Computed values

dissociation SiHCl3* → SiCl3* + H* on the mixed Ru/Si-terminated RuSi(110) surface (CsCl structure) precovered with 16.5 Ru atoms per nm², surface cell area 0.97 nm² / rev-vdW-DF2 (remark: this method missed its lab check on clean surfaces' barriers; the program warned about an electronic state; the clean surface's value is doubtful; the saddle is mainly another motion than the bond's breaking) / ΔETS relative to the clean surface (gas-phase reference for both): -0.24 eV
C (carbon) in Fd-3m, no. 227, nitrogen–nitrogen complex (NC–NC), charge +1, spin 1/2, about D3d symmetry, nucleus: C with 4 C at 1.54 Å, 4.85 Å from the atom with the most spin, mean of 6 alike / DD-PBE0 on HSE06 geometries / ¹³C Fermi contact term a: 1.57 MHz / dipolar part of the ¹³C hyperfine interaction, (A∥ − A_iso)/2: 0.19 MHz / net spin within the atom's Voronoi cell: 0.002 electrons
Si(001)-(2×1):H surface (termination intact outside the sites involved), band of the antisymmetric Si-C stretch of C bonded to four Si (mixed with the rock of SiH2 bonded to C and Cl; the higher in wavenumber of 2 such; one mode per cell) at the reacting site after the step SiH2Cl2(g) → SiH2Cl* + Cl* (at the two atoms of one dimer (bare Si and bare C)), cell area 2.4 nm² / r²SCAN+rVV10 (remark: the product may have lower forms) / mean length of the bonds involved in the stretch: 1.990 angstrom / longitudinal Cartesian force constant between the bonded atoms: 6.0 eV/Å² / proportion of the band due to the named motion: 50 %
w-indium(III) nitride, indium-site tantalum (TaIn), q = +2, n_def = 1 × 10²⁰ cm⁻³, no scattering by free carriers / PBEsol (partly with r²SCAN force constants) + T-matrix and Boltzmann transport (remark: the same calculation in r2SCAN missed its lab check on dopants that give free carriers; the defect's scattering is probably a little low; from a small supercell, whose images affect the defect strongly; the host's gap nearly or wholly closes in this functional) / lattice thermal conductivity perpendicular to the c axis at 300 K: 66.3 W m⁻¹ K⁻¹ / lattice contribution to the thermal conductivity in the c direction at 300 K: 69.4 W m⁻¹ K⁻¹